[HSE06@PBE] InTeI, sheet: electron affinity = 3.97 eV
[rigid-ion Morse (force field)] high-temperature clinoenstatite (MgSiO3) [#15], (001) biaxial strain, ε = +1.5%: energy relative to the unstrained cell = 2.134 meV/atom, mean in-plane stress, positive in tension = 1.957 GPa
[DFT-PBEsol] cubic MoRuSi [#216]: formation energy = -0.24 eV per atom
[DFT-PBE] rhombohedral SrY2SnO6 [#155]: density = 5.123 g/cm³, mean distance to the nearest neighbour = 2.114 Å, lattice constant a = 5.958 Å, lattice constant c = 15.19 Å, mean distance from the Y site to its 3 nearest neighbours = 2.164 Å